Calculated properties

When MnIrZn2 (I4/mmm) is calculated with DFT-r2SCAN, the elastic modulus c$_{11}$ is 210 GPa, the elastic modulus c$_{12}$ is 148 GPa, the elastic modulus c$_{13}$ is 138 GPa, the elastic modulus c$_{33}$ is 191 GPa, the elastic modulus c$_{44}$ is 103 GPa and the elastic modulus c$_{66}$ is 103 GPa.
We ran DFT-r2SCAN on InOF (Fddd) and found that its elastic modulus c$_{44}$ is 81.7 GPa, its elastic modulus c$_{55}$ is 45.7 GPa and its elastic modulus c$_{66}$ is 76.4 GPa.
When manganese nickel silicide (Mn$_2$Ni$_5$Si) (Pbam) is calculated with DFT-r2SCAN, the elastic modulus c$_{11}$ is 351 GPa, the elastic modulus c$_{12}$ is 77.8 GPa, the elastic modulus c$_{13}$ is 143 GPa, the elastic modulus c$_{22}$ is 340 GPa, the elastic modulus c$_{23}$ is 161 GPa and the elastic modulus c$_{33}$ is 257 GPa.
When hafnium vanadium germanide (HfVGe) (P4/nmm) is calculated with DFT-r2SCAN, the elastic modulus c$_{11}$ is 200 GPa, the elastic modulus c$_{12}$ is 148 GPa, the elastic modulus c$_{13}$ is 80.5 GPa, the elastic modulus c$_{33}$ is 312 GPa, the elastic modulus c$_{44}$ is 106 GPa and the elastic modulus c$_{66}$ is 159 GPa.
When calcium palladium antimonide (Ca$_2$Pd$_2$Sb) (C2/c) is calculated with DFT-r2SCAN, the elastic modulus c$_{46}$ is 5.6 GPa.
When the Co-Pd compound Co$_3$Pd$_4$ (C2/m) is calculated with DFT-r2SCAN, the elastic modulus c$_{11}$ is 268 GPa, the elastic modulus c$_{12}$ is 171 GPa, the elastic modulus c$_{13}$ is 105 GPa, the elastic modulus c$_{22}$ is 213 GPa, the elastic modulus c$_{23}$ is 140 GPa and the elastic modulus c$_{33}$ is 265 GPa.
We ran DFT-r2SCAN on calcium gold fluoride (CaAuF$_5$) (P$\bar{1}$) and found that its elastic modulus c$_{45}$ is -10.2 GPa, its elastic modulus c$_{46}$ is 1.8 GPa and its elastic modulus c$_{56}$ is 2.4 GPa.
We ran DFT-r2SCAN on yttrium nickel gold silicide (Y$_2$Ni$_3$AuSi$_4$) (P$\bar{4}$m2) and found that its elastic modulus c$_{11}$ is 250 GPa, its elastic modulus c$_{12}$ is 67.8 GPa, its elastic modulus c$_{13}$ is 112 GPa, its elastic modulus c$_{33}$ is 238 GPa, its elastic modulus c$_{44}$ is 86.5 GPa and its elastic modulus c$_{66}$ is 52.7 GPa.